Computed values

isolated Ca atom on a suspended pristine 1H-MoS2 monolayer, at the transition state for passing through by r2SCAN+rVV10 => sheet distortion energy (E_dist) 7.93 eV
monoclinic HfO2 (P21/c), Rh on Hf's site, net spin 1 μB at charge -4 and 0 μB at charge -5 by r²SCAN (remark: one charge is never the lowest (negative U); such energies were too low in their lab check) => vertical defect-to-conduction-band transition energy, initial charge -5 1.42 eV
intermediate in the aqueous cleavage of the Ge-Ge bond of Ge(GeH3)(OH)2-GeH3 (a cluster model of germanium) by water (helped by HF), 3 further explicit waters, etchant at 1 mol/L, direct path with no adduct; at this point: with the bond broken and a new group on the center by ωB97M-V/SMD//B3LYP-D4 => q_IAO(central Ge) 1.34 e, IAO charge q(Ge) of the leaving atom -0.36 e
the aqueous cleavage of the Si-Si bond of SiH2(OH)-SiH2OH (a cluster model of silicon) by OH⁻, 3 further explicit waters, etchant at 1 mol/L, associative path by PBE0-D3(BJ)/SMD//B3LYP-D4 (remark: this method missed its lab check) => Gibbs free energy change from the separated reactants to the product complex at 25 °C -129.6 kJ/mol
O-site F dopant in amorphous InGaZnO (In/Ga/Zn = 3/1/2), at an O site originally bonded to In at 2.09 Å, In at 2.10 Å, In at 2.15 Å by HISS (remark: a learned potential made the glass; not checked against measurements; one site in one model) => reaction energy for filling the oxygen vacancy with ½F2 (charge state 0 → +1, Fermi level at the CBM, negative if favorable) -4.55 eV, reaction energy for filling the oxygen vacancy with ½F2 (charge state +2 → +1, Fermi level at the CBM, negative if favorable) -4.22 eV
ferroelectric o-phase (Pca21) Hf0.5Zr0.5O2 (001) layer between two grounded Ti-terminated TiN (111) contacts, 8 cation planes thick, ordered alloy, rock-salt TiN strained to fit the film, abrupt single-domain model, polarization counted from cubic fluorite, with 1/2 F added for each outermost cation at its top interface, polarized toward the top interface by PBEsol on r2SCAN+rVV10 geometries (remark: not checked against measurements; the reference film became distorted at an interface; includes any change in the interface's reconstruction) => energy change from the stoichiometric interface (relative to F2 at 0 K, uncorrected) -4.57 eV per F added
amorphous phase of Al2SiO5, reaction Si-O + NH3 → Si-NH2 + H-O of one molecule with one Si-O bond, at one 1.6 Å bond picked for a low product, with the attacked Si bonded to 4 O, and the leaving O to 1 Si and 1 Al at an angle of 156° to the bond by r2SCAN+rVV10 (remark: a learned potential made the glass; other bonds change too; the highest of 3 saddles; rough, as the saddle's unstable mode wasn't resolved; a higher saddle may lie on the way) => zero-point energy (ZPE) contribution to the transition state energy, referenced to the isolated molecule and the empty glass 0.14 eV
antisite Si (Ni site, 0.7 Å deep) in Si-terminated NiSi2(111) by rev-vdW-DF2 => Si height above the topmost atoms of the clean surface -0.22 Å, Si displacement from the ideal lattice site 0.50 Å, interatomic distance between Si and the closest other Si 2.45 Å, Bader charge on Si -0.11 e, max. host atom displacement 0.29 Å
reaction Rh(hfac)(CO)2* + O* → Rh(CF3C(O)CC(CF3)O)(CO)2* + OH* on Rh(211), hfac: hexafluoroacetylacetonate by optB88-vdW//rev-vdW-DF2 (remark: the same calculation in rev-vdW-DF2 missed its lab check) => E_a relative to separately adsorbed reactants 2.15 eV
melt-quenched amorphous InGaZnO4 (quench rate 270 K/ps), Zn atom (bonded to 4 O and 1 H; to 5 O without the defect; 1.80 Å from the defect) at an O vacancy holding one H (charge +1; as H on metal; the missing O was bonded to 2 In, 1 Ga and 1 Zn; nearest metals In at 2.0 Å, Zn at 2.2 Å, In at 2.8 Å, Ga at 3.3 Å and Ga at 3.5 Å) by HSE06 on r2SCAN geometries (remark: such values missed their lab check; a learned potential made the glass; includes a lasting rearrangement of the glass) => ⁶⁷Zn quadrupole coupling C_Q (eQV_zz/h) -12.8 MHz
gadolinium–germanium co-doped tetragonal Hf0.5Zr0.5O2 (P42/nmc), on 12.5% and 6.25% of cation sites respectively, with 3.12% of O sites vacant as compensation, stress-free, one quasi-random Hf13Zr13Gd4Ge2O62 cell by DFT-LDA (remark: not checked against measurements) => min(a_pc, b_pc, c_pc) 5.046 Å, intermediate pseudocubic lattice parameter 5.082 Å, pseudocubic long-axis length 5.092 Å
hexagonal GaN, antisite gallium on the nitrogen sublattice, net spin 2 μB at charge 0 and 1 μB at charge -1 by HSE (remark: such energies were too low in their lab check) => vertical defect-to-conduction-band transition energy, initial charge -1 1.11 eV, vertical emission energy for radiative hole capture at charge state -1 2.11 eV, vertical photoionisation energy for hole release from charge state 0 3.17 eV